[r²SCAN] CuAg [P63/mmc], at the lattice parameters of SnCu: average nearest-neighbor distance = 2.601 Å, mean distance d_avg of the 6 nearest atoms from the Ag site = 2.700 Å
[HSE] K2GeH6 [Fm-3m], at the lattice parameters of K2SiH6: average nearest-neighbor distance = 1.927 Å, mean distance d_avg of the 6 nearest atoms from the Ge site = 1.685 Å
[r²SCAN] In4Ga3P3As4 [R3m], +3% uniaxial strain along [0001], other dimensions held: average nearest-neighbor distance = 2.513 Å, minimum first-shell distance around As = 2.491 Å, longest As bond length in the first coordination shell = 2.701 Å
[r²SCAN] Ga7P2As2Sb3 [R3m], on the lattice of In7P2As2Sb3: average nearest-neighbor distance = 2.626 Å, mean distance d_avg of the 4 nearest atoms from the Ga site = 2.707 Å